Simulation summary

[SCAN+rVV10] B3 TiN: calculated band gap E_g = 0.00 eV [measured: TiN (rock-salt (B1), Fm-3m): band gap = 0 eV (a metal, no gap)]
[AM05] Fe4Pt3Ni [Pmmm] (remark: doubtful: it includes the strain energy of another functional's geometry): E_f = -0.15 eV atom⁻¹
[r2SCAN+SOC] Zr₄Mo₄SiGe₃ [Pm, #6]: E_f = -0.68 eV atom⁻¹
[r2SCAN meta-GGA] LaBiIn₂O₆ [P-6m2, #187]: E_f = -2.16 eV atom⁻¹
[DFT (PBEsol)] W₂RuNi [P4/mmm, #123]: softest optical mode frequency at q = 0 (negative if unstable) = 112.1 cm-1
[DFT-LDA] full-Heusler LuNi₂Sn, using the UNi₂Sn cell parameters: incompressibility = 120 GPa
[r2SCAN meta-GGA] Nb₇Co [Pm-3, #200]: volume per atom = 17.3 Å3/atom
[DFT (PBEsol)] InAl₄Sb₄As [I-4, #82]: CBM effective mass = 0.07 m0
[PET-MAD-S 1.6 (machine-learned potential)] In₃AlN₂As₂ [Pmm2, #25]: E_f = -0.19 eV atom⁻¹
[SevenNet-l3i5 (machine-learned potential)] Lu₄NO₃ [Pm-3m, #221], using the Sc₄NO₃ cell parameters: incompressibility = 362 GPa
[DFT (PBEsol)] Sr₂AgSb [Fm-3m, #225]: softest optical mode frequency at q = 0 (negative if unstable) = 58.43 cm-1
[MACE-MPA-0 (machine-learned potential)] Na₂Li₂HfS₂O₂ [C2/m, #12]: softest optical mode frequency at q = 0 (negative if unstable) = -134.8 cm-1